Q: What does all-electron r2SCAN ΔSCF on r2SCAN+rVV10 geometries give for a Cl atom (bonded to Ta; Cl-Ta 2.32 Å; one of 2 alike) of gaseous tantalum pentachloride (TaCl5) (molecule in vacuo) (remark: its lab check passed, but lacked some of these elements)?
A: The Cl 2p3/2 binding energy shift relative to Cl bonded to H in gas-phase HCl is -1.80 eV.

Q: What does r2SCAN ΔSCF on r2SCAN+rVV10 geometries give for a Cl atom (bonded to 2 Al) of intact adsorbed Al2Cl6 on clean (111) surface of copper (adsorption density 1.14 nm⁻²) (remark: not checked against measurements; partly dissociated, with a bond stretched by over 18%; at best metastable, as a reacted form is lower)?
A: The Cl 2p3/2 BE shift from Cl with 2 bonded Al neighbors in Al₂Cl₆ vapor (WF of the adsorbate-free surface added) is -2.58 eV, the initial-state Cl 2p3/2 binding energy shift (vs. Cl bound to 2 Al in gaseous Al₂Cl₆, work function of the adsorbate-free surface added) is -0.70 eV and the final-state (FS) term of the Cl 2p3/2 CLS (ref. Cl bound to 2 Al in Al₂Cl₆ gas, adsorbate-free surface WF added) is -1.88 eV.

Task: estimate the PBEsol ΔSCF on r2SCAN+rVV10 geometries result for a Cl atom (bonded to P; one of 3 alike) of intact adsorbed PCl3 on clean (001)-oriented C54 TiSi₂ surface (adsorption density 0.64 nm⁻²) (remark: not checked against measurements; the thin slab distorts; the surface is metastable, as it has a lower form; at best metastable, as a reacted form is lower).
Answer: BE(Cl 2p3/2) + Φ(adsorbate-free surface) − BE(Cl 2p3/2, Cl bonded to P in PCl₃ gas) -3.29 eV

Task: estimate the r2SCAN ΔSCF on r2SCAN+rVV10 geometries result for a Cl atom (in ClH2Si; bonded to Si; accepting an H bond from N) of the adsorbed product of the step N-H* + SiH2Cl2 → N-SiH2Cl* + HCl on Si(100)-(2×1), with one NH2 and one H on each dimer, and every NH2 on the same side of the row (coverage 0.85 per nm²) (remark: not checked against measurements; the product may have lower forms).
Answer: Cl 2p3/2 binding energy shift relative to Cl bonded to Si in gas-phase SiH₂Cl₂ -2.24 eV, initial-state component of the Cl 2p3/2 binding energy shift with respect to Cl bound to Si in gaseous SiH₂Cl₂ -0.75 eV and final-state term of ΔBE(Cl 2p3/2) vs. gas-phase SiH₂Cl₂ (reference Cl bonded to Si) -1.49 eV

Task: estimate the PBEsol ΔSCF on r2SCAN+rVV10 geometries result for a Cl atom (bonded to Ge of the surface; accepting an H bond from O) of reacted HfCl4 (split into Cl3HHfO (with OH from the slab, on O) and Cl (on Ge)) on Ge(100)-(2×1), with one OH and one H on each dimer, and every OH on the same side of the row (coverage 0.78 per nm²) (remark: not checked against measurements; other products may be lower).
Answer: Cl 2p3/2 binding energy shift relative to Cl bonded to Hf in gas-phase HfCl₄ -2.73 eV

Q: What does RPBE ΔSCF on r2SCAN+rVV10 geometries give for a Cl atom (in Cl3Si; bonded to Si) of the adsorbed product of the step SiCl4 → SiCl3* + Cl* on clean (110) surface of tungsten (adsorption density 0.88 nm⁻²) (remark: not checked against measurements; the product may have lower forms; a charge-transfer final state, so the main line may lie higher)?
A: The BE(Cl 2p3/2) + Φ(adsorbate-free surface) − BE(Cl 2p3/2, Cl bonded to Si in SiCl₄ gas) is -2.86 eV.

Task: estimate the RPBE ΔSCF on r2SCAN+rVV10 geometries result for a Cl atom (bonded to W, and to Mo of the surface; one of 2 alike) of intact adsorbed WCl5 on bare Mo(110) (coverage 0.89 per nm²) (remark: not checked against measurements; at best metastable, as a reacted form is lower).
Answer: BE(Cl 2p3/2) + Φ(adsorbate-free surface) − BE(Cl 2p3/2, Cl bonded to H in HCl gas) -4.12 eV

Task: estimate the PBEsol ΔSCF on r2SCAN+rVV10 geometries result for a Cl atom (bonded to Ta; accepting an H bond from N; one of 4 alike) of intact adsorbed TaCl5 on (0001) surface of β-Si₃N₄ with NH₂ and NH coverages of 6.0 and 6.0 nm⁻² (adsorption density 0.67 nm⁻²) (remark: not checked against measurements; a bond of the surface opens).
Answer: ΔBE Cl 2p3/2 vs. gaseous TaCl₅ reference averaged over 5 Cl atoms bonded to Ta -3.93 eV